Simulation summary

Crystal	Space group	System	Method	Remark	Result
PdRu$_3$	R$\bar{3}$m	-	r2SCAN	the magnetic order is undecided	net magnetization 0.07 μ_B/atom
NbRuCa$_2$O$_7$	Ima2	-	r2SCAN	-	net magnetization 0.00 μ_B/atom
AlPO4	Fd-3m	(310) surface	r2SCAN	perhaps lowered by a distortion	surface formation energy 1.06 J/m2
Zn$_2$Ba$_3$O$_5$	Cmce	-	r2SCAN	-	atomic volume 17.5 Å³ per atom
W$_5$Al$_{12}$O$_{33}$	R$\bar{3}$	-	HSE06	-	calculated smallest direct gap 4.26 eV; calculated energy gap including spin-orbit interaction 3.75 eV
Ti$_3$LiTe$_6$	P$\bar{3}$m1	-	r2SCAN+rVV10	-	density ρ 5.89 g/cm^3; E$_{compound}$ − E$_{competing}$ phases 11 meV/atom; E$_{coh}$ 4.02 eV/atom; N(E$_F$) 0.51 per eV per atom
Ir$_3$Sc$_3$B	P2/c	non-spin-polarized	r2SCAN	-	ΔH$_f$ -0.91 eV/atom
GaMn$_4$V$_3$	Im$\bar{3}$m	(211) surface plane	PBEsol	-	surface formation energy 3.22 J/m2